Sc2LiAgS4 (Ima2) by DFT-r2SCAN -> hole eff. mass (directional harmonic avg.) 0.702 mₑ